Simulation summary

YSc$_{2}$N$_{3}$ (space group I4/mmm) by DFT-r2SCAN -> elastic stiffness c13 97.84 GPa, elastic stiffness c33 377.9 GPa, elastic stiffness c44 153.2 GPa, VRH Poisson's ratio 0.192, aggregate compressional wave velocity V$_{P}$ 8.911 km s⁻¹, shear sound speed (polycrystalline) 5.499 km s⁻¹
RuCuAl$_{4}$ (space group R-3m) by DFT-PBEsol (remark: doubtful: the average over energy may be far from the value at the Fermi level itself, and can even change the other way) -> D(E) averaged from about 0.4 eV below to about 0.4 eV above E$_{F}$ 0.380 states/eV per atom
WCuAl$_{4}$ (space group Cmme) by PET-MAD-S 1.6 (machine-learned potential) -> heat of formation 0.05 eV per atom
Na$_{2}$PNbS$_{6}$ (space group R3) by DFT-PBE -> ρ 2.316 g cm⁻³, average nearest-neighbour interatomic distance 2.242 Å, unit-cell parameter a 6.625 Å, c 20.50 Å, mean bond length at the Na site for 3-fold coordination 2.773 Å